Computed values

At the GGA-PBEsol level, KAg2Sb in Fm-3m, cubic (remark: without LO-TO splitting) shows a top zone-centre optical mode of 184 cm^-1.
According to r2SCAN meta-GGA, SrPdAg4 in P-6m2 (-2% biaxial strain in the (10-10) plane) has a volume per atom of 20 Å3/atom.